Calculated properties

* PtGeTe (P213): PET-MAD-S 1.6 (machine-learned potential) enthalpy of formation -0.50 eV atom⁻¹
* Ir2Cu2Pd (R-3m): PBEsol+DMFT maximum long-time d-shell magnetic moment in the paramagnetic phase 0.024 μ_B, largest instantaneous d-shell magnetic moment 0.607 μ_B, quasiparticle mass renormalization 1.006
* ordered Cs0.5K0.5LiTe (P4mm): MACE-MPA-0 (machine-learned potential) minimum optical phonon frequency ω_min at the Γ point (imaginary modes negative) 54.49 cm-1
* Cu3Ir4Ge2 (P-3m1): HSE06 volume per atom 13.2 Å³ per atom
* Ga2Se3 (I41md), +2.4% biaxial strain in the (001) plane, other dimensions held: evGW0@r2SCAN theoretical band gap 3.27 eV [expt.: unstrained Ga2Se3 (phase not stated): band gap = 1.9 eV]
* V3Mo3Sb2 (R32): PBEsol volume per atom 15.3 Å³ per atom
* HgZn5Se6 (P3m1): r2SCAN+rVV10 (remark: doubtful: it includes the strain energy of another functional's geometry) enthalpy of formation -0.70 eV atom⁻¹
* ordered Sc0.5Al0.25Ga0.25N (C2/m), -1.2% biaxial strain in the (001) plane: BLYP strain energy 2.876 meV per atom, mean in-plane normal stress in the tension-positive convention -3.664 GPa
* PtCu3 (Pm-3m), at 3 GPa: LDA theoretical band gap 0.00 eV [expt.: PtCu3 (ordered L1_2, Pm-3m) at ambient pressure: band gap = 0 eV (metallic, no gap)]
* MoAgNi2 (I4/mmm): PET-OMat-S (machine-learned potential) G_Hill 42.22 GPa, modulus of elasticity (Hill average) 118.1 GPa, elastic stiffness coefficient c11 292.5 GPa, elastic stiffness coefficient c12 103.4 GPa, elastic stiffness coefficient c13 187.2 GPa, elastic stiffness coefficient c33 209.1 GPa
* Ca3CuAg2 (P4/mmm): PET-MAD-S 1.6 (machine-learned potential) bulk modulus B 43 GPa
* GaAlAsSb (Pmm2): GAM volume per atom 27.7 Å³ per atom